{"formula": "ZnO (P63mc) with Al on 1.39% of the Zn sites (5.9×10²⁰ cm⁻³)", "case": "periodic array of neutral dopants, at the undoped r2SCAN lattice, no spin-orbit coupling", "xc": "LAK on r2SCAN geometries", "remark": "the same calculation in HSE06 missed its lab check", "shift of the absorption onset to higher energy on filling the rigid bands of the undoped host with as many electrons [eV]": 0.923, "m*_opt (undoped host, rigid bands, same electron concentration) [m0]": 0.398, "unscreened plasmon energy of the undoped host at matched electron density in the rigid-band approximation (RBA) [eV]": 1.43}
{"formula": "InAs (F-43m) with Sn on 6.25% of the In sites (1.1×10²¹ cm⁻³)", "case": "periodic array of neutral dopants, at the undoped r2SCAN+rVV10 lattice, no spin-orbit coupling", "xc": "HSE06 on r2SCAN geometries", "remark": "this method missed its lab check", "shift of the absorption onset to higher energy on filling the rigid bands of the undoped host with as many electrons [eV]": 1.615, "m*_opt (undoped host, rigid bands, same electron concentration) [m0]": 0.248, "unscreened plasmon energy of the undoped host at matched electron density in the rigid-band approximation (RBA) [eV]": 2.48}
{"formula": "Ge-doped InP (F-43m, 6.25% of P sites substituted, 1.2×10²¹ cm⁻³)", "case": "ordered doping with neutral centers, lattice parameters constrained to undoped r2SCAN+rVV10 values, excluding spin-orbit coupling", "xc": "r2SCAN meta-GGA", "remark": "the same calculation in HSE06 missed its lab check", "rigid-band blue shift of the absorption edge of the undoped host at the same hole density [eV]": 0.519, "hole optical mass from rigid-band filling of the pure host to the same carrier concentration [m0]": 0.540, "unscreened free-carrier plasma energy from rigid emptying of the undoped host's valence bands to the same hole concentration [eV]": 1.77}
{"formula": "ZnO (hexagonal, P63mc) with 6.25% Lu occupancy on the Zn site (2.6×10²¹ cm⁻³)", "case": "periodically repeated neutral dopants, lattice constants fixed at the undoped r2SCAN values, no SOC", "xc": "r2SCAN meta-GGA", "remark": "the same calculation in HSE06 missed its lab check", "shift of the absorption onset to higher energy on filling the rigid bands of the undoped host with as many electrons [eV]": 1.998, "m*_opt (undoped host, rigid bands, same electron concentration) [m0]": 0.584, "unscreened plasmon energy of the undoped host at matched electron density in the rigid-band approximation (RBA) [eV]": 2.50}
{"formula": "InGaZnO4 (R3m) containing 3.1×10²¹ cm⁻³ of Ti_Zn defects (25% of Zn sites)", "case": "periodically doped crystal, Ga and Zn segregated by layer, neutral dopants, cell held at the pristine r2SCAN size and shape, no spin-orbit interaction", "xc": "r2SCAN meta-GGA", "remark": "the same calculation in HSE06 missed its lab check; dopant states pin the Fermi level, so the carrier count is an estimate", "shift of the absorption onset to higher energy on filling the rigid bands of the undoped host with as many electrons [eV]": 1.844, "m*_opt (undoped host, rigid bands, same electron concentration) [m0]": 0.632, "unscreened plasmon energy of the undoped host at matched electron density in the rigid-band approximation (RBA) [eV]": 2.38}
{"formula": "Ge (Fd-3m) doped with 1.85 at.% substitutional B (8.1×10²⁰ cm⁻³)", "case": "regularly spaced neutral dopants, constrained to the pristine r2SCAN cell, no SO coupling, CBM assigned to the L point", "xc": "r2SCAN meta-GGA", "remark": "the same calculation in HSE06 missed its lab check", "optical bandgap increase of the undoped host with as many holes in a homogeneous neutralizing background [eV]": 0.685, "conductivity effective mass of the undoped host with an equal hole concentration in jellium [m0]": 0.294, "unscreened ħω_p (undoped host, same hole concentration in jellium) [eV]": 1.95}
{"formula": "Hf-substituted R3m InGaZnO4 (In-site fraction 6.25%, dopant density 7.7×10²⁰ cm⁻³)", "case": "crystal with Ga and Zn in separate layers, periodic array of neutral dopants, at the undoped r2SCAN lattice, site symmetry 3m, no spin-orbit coupling", "xc": "LAK on r2SCAN geometries", "remark": "the same calculation in HSE06 missed its lab check; another form is close in energy, and other methods may prefer it", "shift of the absorption onset to higher energy on filling the rigid bands of the undoped host with as many electrons [eV]": 0.979, "m*_opt (undoped host, rigid bands, same electron concentration) [m0]": 0.394, "unscreened plasmon energy of the undoped host at matched electron density in the rigid-band approximation (RBA) [eV]": 1.64}
{"formula": "InP (space group F-43m) doped with 7.3×10²⁰ cm⁻³ Si occupying 3.7% of the P sublattice", "case": "ordered doping with neutral centers, lattice parameters constrained to undoped r2SCAN+rVV10 values, excluding spin-orbit coupling", "xc": "r2SCAN meta-GGA", "remark": "the same calculation in HSE06 missed its lab check", "rigid-band blue shift of the absorption edge of the undoped host at the same hole density [eV]": 0.359, "hole optical mass from rigid-band filling of the pure host to the same carrier concentration [m0]": 0.517, "unscreened free-carrier plasma energy from rigid emptying of the undoped host's valence bands to the same hole concentration [eV]": 1.39}
{"formula": "InAs (space group F-43m) doped with 5.6×10²⁰ cm⁻³ Si occupying 3.12% of the As sublattice", "case": "ordered doping with neutral centers, lattice parameters constrained to undoped r2SCAN+rVV10 values, excluding spin-orbit coupling", "xc": "HSE06 on r2SCAN geometries", "remark": "this method missed its lab check", "rigid-band blue shift of the absorption edge of the undoped host at the same hole density [eV]": 0.387, "hole optical mass from rigid-band filling of the pure host to the same carrier concentration [m0]": 0.450, "unscreened free-carrier plasma energy from rigid emptying of the undoped host's valence bands to the same hole concentration [eV]": 1.30}
{"formula": "GaN (space group P63mc) with 2.08% Se occupancy of the N sites (9.2×10²⁰ Se atoms per cm³)", "case": "periodically repeated neutral dopants, lattice constants fixed at the undoped r2SCAN values, no SOC", "xc": "HSE06 on r2SCAN geometries", "remark": "this method missed its lab check", "shift of the absorption onset to higher energy on filling the rigid bands of the undoped host with as many electrons [eV]": 1.324, "m*_opt (undoped host, rigid bands, same electron concentration) [m0]": 0.406, "unscreened plasmon energy of the undoped host at matched electron density in the rigid-band approximation (RBA) [eV]": 1.76}
{"formula": "Ge (Fd-3m) with Al on 1.85% of the Ge sites (8.1×10²⁰ cm⁻³)", "case": "periodic array of neutral dopants, at the undoped r2SCAN lattice, no spin-orbit coupling, conduction band edge taken at L", "xc": "r2SCAN meta-GGA", "remark": "the same calculation in HSE06 missed its lab check", "doping-induced increase in optical bandgap [eV]": 0.653, "hole Drude effective mass [m0]": 0.298, "unscreened Drude plasma energy [eV]": 1.94}
{"formula": "GaN (hexagonal, P63mc) with 2.78% Si occupancy on the Ga site (1.2×10²¹ cm⁻³)", "case": "periodically repeated neutral dopants, lattice constants fixed at the undoped r2SCAN values, no SOC", "xc": "HSE06 on r2SCAN geometries", "remark": "this method missed its lab check", "shift of the absorption onset to higher energy on filling the rigid bands of the undoped host with as many electrons [eV]": 1.528, "m*_opt (undoped host, rigid bands, same electron concentration) [m0]": 0.446, "unscreened plasmon energy of the undoped host at matched electron density in the rigid-band approximation (RBA) [eV]": 1.94}
{"formula": "InGaZnO4 (R3m) containing 3.1×10²¹ cm⁻³ of Y_Zn defects (25% of Zn sites)", "case": "periodically doped crystal, Ga and Zn segregated by layer, neutral dopants, cell held at the pristine r2SCAN size and shape, no spin-orbit interaction", "xc": "TASK on r2SCAN geometries", "remark": "the same calculation in HSE06 missed its lab check", "shift of the absorption onset to higher energy on filling the rigid bands of the undoped host with as many electrons [eV]": 1.906, "m*_opt (undoped host, rigid bands, same electron concentration) [m0]": 0.655, "unscreened plasmon energy of the undoped host at matched electron density in the rigid-band approximation (RBA) [eV]": 2.54}
{"formula": "Ge (Fd-3m) with B on 1.56% of the Ge sites (6.8×10²⁰ cm⁻³)", "case": "periodic array of neutral dopants, at the undoped r2SCAN lattice, no spin-orbit coupling, conduction band edge taken at L", "xc": "TASK on r2SCAN geometries", "remark": "the same calculation in HSE06 missed its lab check", "optical bandgap increase of the undoped host with as many holes in a homogeneous neutralizing background [eV]": 0.678, "conductivity effective mass of the undoped host with an equal hole concentration in jellium [m0]": 0.268, "unscreened ħω_p (undoped host, same hole concentration in jellium) [eV]": 1.87}
{"formula": "ZnO (hexagonal, P63mc) with 6.25% Nb occupancy on the Zn site (2.6×10²¹ cm⁻³)", "case": "periodically repeated neutral dopants, lattice constants fixed at the undoped r2SCAN values, no SOC", "xc": "r2SCAN meta-GGA", "remark": "the same calculation in HSE06 missed its lab check", "shift of the absorption onset to higher energy on filling the rigid bands of the undoped host with as many electrons [eV]": 1.998, "m*_opt (undoped host, rigid bands, same electron concentration) [m0]": 0.584, "unscreened plasmon energy of the undoped host at matched electron density in the rigid-band approximation (RBA) [eV]": 2.50}
{"formula": "GaAs (F-43m) with Te on 3.12% of the As sites (6.9×10²⁰ cm⁻³)", "case": "periodic array of neutral dopants, at the undoped r2SCAN lattice, no spin-orbit coupling", "xc": "r2SCAN meta-GGA", "remark": "the same calculation in HSE06 missed its lab check; the sampled k-points may miss some valleys", "absorption-edge blueshift for the pristine host with as many added electrons and a uniform compensating background [eV]": 0.791, "m*_opt (undoped host + jellium, same electron concentration) [m0]": 0.198, "unscreened Drude plasma energy with the dopants replaced by jellium at the same free-electron density [eV]": 2.19}